| compound | case | theory | remark | quadrupole coupling C_Q of ¹⁷O [MHz] | field-gradient asymmetry η |
|---|---|---|---|---|---|
| amorphous InGaZnO4 with a low mass density of 5.53 g cm⁻³ | O atom (bonded to 1 In, 1 Ga and 1 Zn; 3.34 Å from the defect) at an O vacancy holding one H (charge -1; as H on metal; the missing O was bonded to 4 In; nearest metals In at 1.9 Å, In at 2.0 Å, In at 2.5 Å, In at 2.7 Å and Ga at 3.6 Å) | r2SCAN | such values missed their lab check; a learned potential made the glass; metals trap two of the electrons, and in HSE06 such forms are almost never as stable as charge +1; includes a lasting rearrangement of the glass | 5.52 | 0.31 |